DFT results

formula & case & method & remark & result \\
\hline
molybdenum at the coincidence-lattice interface of rhodium (111) with the nitrogen-terminated (0001) face of WC-type TaN & one solute atom per 1.00 nm², matched at 16:13 surface cells, rotated by 13.9°, TaN strained by 1.5% and 1.5% & r²SCAN & not checked against measurements; an idealized interface, with no sites tried inside the TaN; the host has moments that may be an artifact; the fracture surfaces are metastable & solute segregation energy to the free Rh fracture surface relative to a substitutional site in bulk Rh (negative if bound) -0.29 eV \\
silver solute at the Σ7 CSL symmetric tilt boundary (321)[-111] in fcc rhodium & one solute atom per 0.81 nm² & r²SCAN & not checked against measurements; the host has moments that may be an artifact & free surface segregation energy E_seg (bulk Rh substitutional reference, most stable site on either fracture surface, exothermic negative) -1.65 eV \\